Computed values

Pd2AgSn2 (P-3m1) by GGA-PBEsol (remark: without LO-TO splitting) -> highest phonon wavenumber at q = 0 (without LO–TO splitting) 185 1/cm
MoCoNi2Si5 (Imm2) by SevenNet-0 (machine-learned potential) (remark: without LO-TO splitting) -> highest phonon wavenumber at q = 0 (without LO–TO splitting) 395 1/cm
SnZrBr6 (R-3) by GGA-PBEsol (remark: without LO-TO splitting) -> highest phonon wavenumber at q = 0 (without LO–TO splitting) 196 1/cm
Sc3HfSn2C2 (P3m1) by PET-MAD-S 1.6 (machine-learned potential) (remark: without LO-TO splitting) -> highest phonon wavenumber at q = 0 (without LO–TO splitting) 521 1/cm
CdZn2Se2Te (P3m1) by GGA-PBEsol (remark: without LO-TO splitting) -> highest phonon wavenumber at q = 0 (without LO–TO splitting) 224 1/cm
HfTi2VO8 (Immm) by GGA-PBEsol (remark: without LO-TO splitting) -> highest phonon wavenumber at q = 0 (without LO–TO splitting) 788 1/cm
Mg2GeSiO6 (P2_1/c) by SevenNet-l3i5+D3(BJ) (machine-learned potential) (remark: without LO-TO splitting) -> highest phonon wavenumber at q = 0 (without LO–TO splitting) 777 1/cm
Ir2CoPt (P4mm) by PET-OMat-S (machine-learned potential) (remark: without LO-TO splitting) -> highest phonon wavenumber at q = 0 (without LO–TO splitting) 231 1/cm
NbPt2 (I4/mmm) by MACE-MPA-0 (machine-learned potential) (remark: without LO-TO splitting) -> highest phonon wavenumber at q = 0 (without LO–TO splitting) 181 1/cm
MgPd5Ag4 (P4/mmm) by EAM (force field) (remark: doubtful: it relaxed to a cell whose proportions differ from the given one's by over 8%; without LO-TO splitting) -> highest phonon wavenumber at q = 0 (without LO–TO splitting) 277 1/cm
Li2PdBr6 (P-31m) by rVV10 (remark: without LO-TO splitting) -> highest phonon wavenumber at q = 0 (without LO–TO splitting) 270 1/cm
MgNbZn2 (P4/mmm) by GGA-PBEsol (remark: without LO-TO splitting) -> highest phonon wavenumber at q = 0 (without LO–TO splitting) 248 1/cm
MnPt2Zn8 (Immm) by SevenNet-l3i5 (machine-learned potential) (remark: not the ground state; without LO-TO splitting) -> highest phonon wavenumber at q = 0 (without LO–TO splitting) 224 1/cm
TiW2Mn (F-43m) by GGA-PBEsol (remark: without LO-TO splitting) -> highest phonon wavenumber at q = 0 (without LO–TO splitting) 296 1/cm
SrAuBiSe3 (P2_1/m) by GGA-PBEsol (remark: without LO-TO splitting) -> highest phonon wavenumber at q = 0 (without LO–TO splitting) 185 1/cm
Y6CSe5 (C2/m) by PET-OMat-S (machine-learned potential) (remark: without LO-TO splitting) -> highest phonon wavenumber at q = 0 (without LO–TO splitting) 378 1/cm
InSbSe3 (Cmc2_1) by PET-MAD-S 1.6+D3(BJ) (machine-learned potential) (remark: without LO-TO splitting) -> highest phonon wavenumber at q = 0 (without LO–TO splitting) 229 1/cm
NiSiSe (Pca2_1) by GGA-PBEsol (remark: without LO-TO splitting) -> highest phonon wavenumber at q = 0 (without LO–TO splitting) 374 1/cm
Pd6NiAl2 (Fmmm) by PET-OMat-S (machine-learned potential) (remark: without LO-TO splitting) -> highest phonon wavenumber at q = 0 (without LO–TO splitting) 307 1/cm
YZrSe3 (P21/m) by GGA-PBEsol (remark: without LO-TO splitting) -> highest phonon wavenumber at q = 0 (without LO–TO splitting) 237 1/cm
HfNbPd (P4/nmm) by GGA-PBEsol (remark: without LO-TO splitting) -> highest phonon wavenumber at q = 0 (without LO–TO splitting) 225 1/cm
Cs2K2CdP2 (R-3m) by GGA-PBEsol (remark: without LO-TO splitting) -> highest phonon wavenumber at q = 0 (without LO–TO splitting) 344 1/cm
Rb2AgRhCl6 (P-3m1) by PET-OMat-S+D3(BJ) (machine-learned potential) (remark: without LO-TO splitting) -> highest phonon wavenumber at q = 0 (without LO–TO splitting) 307 1/cm
HfCrRuAl (F-43m) by GGA-PBEsol (remark: without LO-TO splitting) -> highest phonon wavenumber at q = 0 (without LO–TO splitting) 303 1/cm